V2AlF9 (P-3m1), Mn substituting for V, 1 in 6
functional: PBEsol
N(E) within ~0.4 eV of E_F: 0.443 states/eV per atom
spin polarisation in the vicinity of the Fermi level: 100 %
net magnetic moment of the simulation cell (spin only): 14 Bohr magnetons
largest local spin magnetic moment μ_spin: 4.112 Bohr magnetons

NiCu2Al2 (R3m), Sn substituting for Al (next to 6 Al and 6 Cu), 1 in 14
functional: HSE12s
N(E) within ~0.4 eV of E_F: 0.292 states/eV per atom

tetragonal TaWGeSi₃ (No. 99), Nb_{W} defect, 1 in 4
functional: HSE06
N(E) within ~0.4 eV of E_F: 0.205 states/eV per atom

triclinic Sn₄Si₄C₃Ge₅ (No. 1)
functional: r2SCAN
N(E) within ~0.4 eV of E_F: 0.079 states/eV per atom

tetragonal CrNiRh₂ (No. 123)
functional: OFR2
remark: doubtful
N(E) within ~0.4 eV of E_F: 1.193 states/eV per atom
spin polarisation in the vicinity of the Fermi level: 39.69 %
largest local spin magnetic moment μ_spin: 2.138 Bohr magnetons

monoclinic Ca₂Mg₂Ag₃Au₅In₄ (No. 8)
functional: mBEEF
N(E) within ~0.4 eV of E_F: 0.316 states/eV per atom

B2 IrAl (No. 221)
functional: PBEsol
N(E) within ~0.4 eV of E_F: 0.375 states/eV per atom

WPd2 (Immm), neutral Pd vacancy, 27-atom cell
functional: r2SCAN-L
N(E) within ~0.4 eV of E_F: 0.598 states/eV per atom

tetragonal Al (No. 139), Ir_{Al} defect, 6.25% Ir
functional: r2SCAN
N(E) within ~0.4 eV of E_F: 0.380 states/eV per atom

tetragonal RbMnAs (No. 129), As_{Mn} (q = 0) defect, 24-atom cell
functional: PBEsol
N(E) within ~0.4 eV of E_F: 0.465 states/eV per atom
spin polarisation in the vicinity of the Fermi level: -13.56 %
net magnetic moment of the simulation cell (spin only): 5.575 Bohr magnetons
largest local spin magnetic moment μ_spin: 3.397 Bohr magnetons

tetragonal BaNbNiAs₂ (No. 119)
functional: optPBE-vdW
N(E) within ~0.4 eV of E_F: 0.720 states/eV per atom

tetragonal La₂HfRh₄Ge₃ (No. 115), V_{Rh} (q = 0) defect (site 2 of 3), 30-atom cell
functional: r2SCAN+SOC
N(E) within ~0.4 eV of E_F: 0.590 states/eV per atom

cubic MnRh₂Al (No. 225), Cr_{Mn} defect, 1 in 8
functional: PBEsol
N(E) within ~0.4 eV of E_F: 0.588 states/eV per atom
spin polarisation in the vicinity of the Fermi level: 80.59 %
net magnetic moment of the simulation cell (spin only): 31.35 Bohr magnetons
largest local spin magnetic moment μ_spin: 3.456 Bohr magnetons

TiCu2 (P6/mmm), Nb substituting for Ti, 1 in 9
functional: vdW-DF3-opt1
N(E) within ~0.4 eV of E_F: 0.644 states/eV per atom

CdSn2Se3 (I4/mmm)
functional: r2SCAN+rVV10
N(E) within ~0.4 eV of E_F: 0.101 states/eV per atom

tetragonal Zr₄NbN₄ (No. 87), Zrᵢ (q = 0) defect, 36-atom cell
functional: r2SCAN
N(E) within ~0.4 eV of E_F: 0.350 states/eV per atom

tetragonal BaGe₃ (No. 139), Nᵢ (q = 0) defect, 32-atom cell
functional: HSE06
remark: doubtful
N(E) within ~0.4 eV of E_F: 0.285 states/eV per atom

tetragonal MgTiPdIn (No. 99)
functional: r2SCAN
N(E) within ~0.4 eV of E_F: 0.729 states/eV per atom

rhombohedral Sc₄Pt₂AgZn (No. 166)
functional: r2SCAN+SOC
N(E) within ~0.4 eV of E_F: 0.580 states/eV per atom

hexagonal YNi₂Ga (No. 194)
functional: OFR2
N(E) within ~0.4 eV of E_F: 0.611 states/eV per atom

tetragonal VPd₅As (No. 123), Ag_{Pd} defect (11-fold site), 1 in 20
functional: r2SCAN
N(E) within ~0.4 eV of E_F: 0.524 states/eV per atom
spin polarisation in the vicinity of the Fermi level: 53.58 %
net magnetic moment of the simulation cell (spin only): 8.925 Bohr magnetons
largest local spin magnetic moment μ_spin: 2.173 Bohr magnetons

tetragonal Sr₅Ge₃ (No. 140), Sb_{Ge} defect (9-fold site), 1 in 12
functional: PBEsol
remark: doubtful: it relaxed to a cell whose proportions differ from the given one's by over 8%
N(E) within ~0.4 eV of E_F: 0.436 states/eV per atom

monoclinic SnSi₈C (No. 8), V_{Si} (q = 0) defect (site 7 of 8), 30-atom cell
functional: LDA
N(E) within ~0.4 eV of E_F: 0.290 states/eV per atom

Sc4Pd2CuGa (R-3m), neutral Cu-on-Ga antisite, 32-atom cell
functional: r2SCAN+SOC
N(E) within ~0.4 eV of E_F: 0.616 states/eV per atom

trigonal In₅AlN₂As₄ (No. 156)
functional: HSE06
N(E) within ~0.4 eV of E_F: 0.060 states/eV per atom

orthorhombic RhPt₂ZnO₆ (No. 65), Au_{Pt} defect, 1 in 6
functional: vdW-DF-cx
N(E) within ~0.4 eV of E_F: 0.332 states/eV per atom

tetragonal Ni₂AuCu (No. 119), V_{Au} (q = 0) defect, 32-atom cell
functional: PBEsol
N(E) within ~0.4 eV of E_F: 1.322 states/eV per atom
spin polarisation in the vicinity of the Fermi level: -39.29 %
net magnetic moment of the simulation cell (spin only): 6.03 Bohr magnetons
largest local spin magnetic moment μ_spin: 0.424 Bohr magnetons

monoclinic Fe₂CoNi (No. 8)
functional: r2SCAN
N(E) within ~0.4 eV of E_F: 0.885 states/eV per atom
spin polarisation in the vicinity of the Fermi level: -68.54 %
largest local spin magnetic moment μ_spin: 2.853 Bohr magnetons

TaCo4Al3 (I4/mmm), Zn substituting for Al (site 2 of 2), 1 in 12
functional: HSE12
N(E) within ~0.4 eV of E_F: 0.283 states/eV per atom
largest local spin magnetic moment μ_spin: 1.319 Bohr magnetons

Ti2PdSi2 (P4/mbm), neutral Pd-on-Ti antisite, 30-atom cell
functional: PBEsol
remark: doubtful: the average over energy may be far from the value at the Fermi level itself, and can even change the other way
N(E) within ~0.4 eV of E_F: 0.604 states/eV per atom

tetragonal CrHfCN (No. 123), W_{Hf} defect, 1 in 8
functional: HSE06
N(E) within ~0.4 eV of E_F: 0.207 states/eV per atom
net magnetic moment of the simulation cell (spin only): 0.000 Bohr magnetons
largest local spin magnetic moment μ_spin: 2.723 Bohr magnetons

AuIn3SnSb (Pmm2), Zn substituting for Sn, 1 in 4
functional: r2SCAN
N(E) within ~0.4 eV of E_F: 0.403 states/eV per atom